First-principles data

reaction AlH3(N(CH3)3)* → AlH2(N(CH3)3)* + H* on Al-terminated θ-CuAl2(001) precovered with 21.9 Cu per nm², periodic surface cell of 1.46 square nanometres; optB88-vdW//rev-vdW-DF2 (remark: the same calculation in rev-vdW-DF2 missed its lab check on clean surfaces' barriers; the layer has a lower arrangement that the search missed; the surface itself rearranges; counts from the reactant's rearranged layer; the layer is metastable); energy of the transition state relative to the gas-phase reactant -2.35 eV; energy of the transition state less that on the clean surface, both relative to the gas -1.32 eV
TiSi (Pnma), Co on Ti's site, rich limits set by the pure elements or spontaneous vacancies, ignoring other compounds; PBEsol on r2SCAN geometries (remark: not checked against measurements); solution energy (Ti-rich, Co from bulk Co) 2.31 eV; solution energy (Si-rich, Co from bulk Co) 0.60 eV
Ru (P6_3/mmc, No. 194), ordered alloy with aluminum at a site fraction x = 1/16 on the ruthenium sublattice, charge-neutral Ru15Al cell with P-6m2 symmetry, under [0001] uniaxial tensile stress, remaining stresses zero; RPBE; true tensile stress (at 12.5% tensile strain) 30.1 GPa; true tensile stress (at 15% tensile strain) 29.8 GPa; true tensile stress (at 17.5% tensile strain) 28.4 GPa
the (11-21)[1-100] symmetric tilt grain boundary in hcp Ti, pulled along its normal at 0 K with the lateral lattice held, 36-site bicrystal 5.1 Å across at its narrowest with boundaries 13 Å apart, 450 eV cutoff, strain counted from the clean bicrystal's length, tension positive; PBEsol (remark: a lower structure of the boundary may exist; the cell's two boundaries interact); normal stress (at 30% strain) 18.3 GPa; normal stress (at 33% strain) 18.8 GPa
V_Ga near the interface of pseudomorphic Al0.5Ga0.5N on GaN(0001), interface 2: N-polar GaN(000-1) in contact with Al0.5Ga0.5N, site 1.0 Å into Al0.5Ga0.5N with 4 N neighbours; HSE06 (remark: one site in one model; the defect moves or rebonds away from this site); net spin moment (charge state +3) 0.00 μB; shortest distance across the vacancy, N-N (charge state +3) 1.25 Å
O vacancy adjacent to 2 Y atoms substituted for 2 Hf atoms near the monoclinic HfO2(001)–amorphous SiO2 interface, 0.2 Å from interface 1, on the monoclinic HfO2 side; HSE06 (remark: one site in one model; this method missed its lab check); isotropic Si-29 hyperfine coupling of the atom with the most spin (charge state -1) -730.9 MHz
OH-passivated Si(111) with one OH per outermost Si atom, etch step (*Si)3Si(OH) + H2O(g) + H2O(g) → (*Si)2Si(OH)2 + *SiH + H2O(g) (H2O breaking the Si-Si back bond, with a second H2O as the proton's relay), lateral cell size: 1.15 nm²; HSE06-D3(BJ)//r2SCAN+rVV10 (remark: not checked against measurements; a better way to the gas may need less); desorption energy of the gaseous product 0.76 eV
amorphous 1:2:1 indium-gallium-zinc oxide, O atom (bonded to 1 In, 1 Ga and 1 Zn at 1.82 to 2.05 Å), quenched, defect-free, sample ID 6; HSE06 on r2SCAN geometries (remark: such values missed their lab check; a learned potential made the glass); quadrupole coupling C_Q of ¹⁷O 5.14 MHz
monoclinic ZrO2, Y-La pair (Y(Zr)–La(Zr)), in the q = 0 charge state; r²SCAN (remark: such values missed their lab check); initial-state O 1s binding-energy shift from the perfect crystal (one atom 1.4 Å from the defect's centre) 3.14 eV; initial-state O 1s binding-energy shift from the perfect crystal (one atom 2.0 Å from the defect's centre) -0.05 eV; initial-state O 1s binding-energy shift from the perfect crystal (one atom 2.2 Å from the defect's centre) -0.12 eV; initial-state O 1s binding-energy shift from the perfect crystal (one atom 2.7 Å from the defect's centre, the lower in value of 2 sorts there) -0.16 eV; initial-state O 1s binding-energy shift from the perfect crystal (one atom 2.7 Å from the defect's centre, the higher in value of 2 sorts there) 3.06 eV; initial-state O 1s binding-energy shift from the perfect crystal (mean over 2 atoms 3.2 Å from the defect's centre, the lower in value of 2 sorts there) -0.30 eV
tin-doped HfO2 in the polar Pca2_1 phase, Sn on 6.25% of cation sites, (001) film, 0% biaxial strain, Hf30Sn2O64 SQS cell, homogeneous polarization switching with polar and spacer layers interchanged; PBEsol (remark: the same calculation in r2SCAN+rVV10 missed its lab check; real films switch at far lower fields); intrinsic coercive field from the path's steepest slope (forward) 16.6 MV/cm; intrinsic coercive field from the path's steepest slope (backward) 16.7 MV/cm
Ge(111), with one H on each top Ge atom, etch step (*Ge)SiI3 + I(g) → *Ge• + SiI4(g) (I• breaking the last Si-Ge back bond, from the Si side), 1.25 nm² cell; r2SCAN+rVV10; zero-point correction to the activation barrier (from the adsorbed state) -0.01 eV
Cu2Al3 (P-3m1, No. 164), Cl at a vacancy of Cu near Cu on Al's site, single substitution at one Al site, Wyckoff 2d; RPBE + defect scattering theory (remark: not checked against measurements); residual resistivity in the dilute limit (averaged over directions) 25.7 μΩ cm per at.%